We ran MS2 on NbCu₃SeTe₃ (R3m) and found that its ΔHf is -0.32 eV per atom.
We ran PBEsol on CaSr₂BaS₄ (P2/m) (remark: without LO-TO splitting) and found that its highest phonon wavenumber at q = 0 (without LO–TO splitting) is 261 cm^-1.
When TiNb₃C₂N₂ (Pmm2) is calculated with r2SCAN, the ΔHf is -1.08 eV per atom.
When SnCaSe₃ (Pnma) is calculated with PBEsol, the calculated VBM–CBM gap is 0.31 eV.
We ran SevenNet-l3i5 (machine-learned potential) on Sc₃Se₂S (Cmcm) and found that its mean atomic volume is 19.9 Å³ per atom.
When WMo2 (P4/mmm) is calculated with r2SCAN, the density of electronic states g(E) within roughly 0.2 eV on either side of the Fermi level is 0.487 states/eV per atom, the orientationally averaged unscreened plasma frequency is 7.630 eV, the free-carrier plasma energy in the ab plane is 7.640 eV, the ħω_p,c is 7.609 eV, the product of resistivity and electron mean free path, averaged over directions is 7.229 10⁻¹⁶ Ω m² and the resistivity–mean free path product in the basal plane is 7.298 10⁻¹⁶ Ω m².
We ran PET-MAD-S 1.6 (machine-learned potential) on Ag₂MgBaTe₂F₂ (P4mm) and found that its mean atomic volume is 22.0 Å³ per atom.
When HgZn4Te4S (I-4) is calculated with PBEsol, the lowest zone-center optical phonon frequency (negative if imaginary) is 44.37 cm^-1.